formula & case & functional & Si-C distance (bond to the leaving group) [Å] & Si-O distance (new bond) [Å] & angle between the new bond and the bond to the leaving group [degrees] \\
\hline
the intermediate in the aqueous cleavage of the Si-C bond of SiH-CH2 at a corner of the cage Si4(CH2)6, whose other corners bear H (a cluster model of SiC) by OH⁻ & 3 further explicit waters, etchant at 1 mol/L, direct path with no adduct; at this point: with the bond broken and a new group on the center & B3LYP-D4/C-PCM & 4.216 & 1.679 & 160 \\